DFT results

Compound & Space group & Case & Theory & Result \\
\hline
Ca2Pd3Al & R-3m & - & G0W0 from r2SCAN & lifetime of electrons at 2 eV by G0W0 7.3 fs; inelastic mean free path of electrons at 2 eV by G0W0 2.7 nm; inelastic mean free path of electrons at 5 eV by G0W0 0.6 nm; lifetime of holes at 2 eV by G0W0 14.5 fs; inelastic mean free path of holes at 2 eV by G0W0 3.3 nm \\
Ca2LaRuO6 & P21 & - & DFT-r2SCAN & computed band gap 1.41 eV \\
Mg₂InAsN₄ & Pmn2₁ & - & DFT-HSE06 & lattice thermal conductivity along a at 300 K by the Boltzmann equation in HSE06 42.45 W/(m K); lattice thermal conductivity along b at 300 K by the Boltzmann equation in HSE06 32.43 W/(m K); lattice thermal conductivity along c at 300 K by the Boltzmann equation in HSE06 43.44 W/(m K); free path beyond which half of the heat is carried at 300 K by the Boltzmann equation in HSE06 462.5 nm; mean lattice thermal conductivity with one isotope of each element at 300 K by the Boltzmann equation in HSE06 40.01 W/(m K); share of the heat-carrying phonons' scattering that is by four-phonon collisions at 300 K by the Boltzmann equation in HSE06 2.3 % \\
SrLa2Se4 & I-42d & (211) surface & DFT-r2SCAN & surface energy 0.66 J/m² \\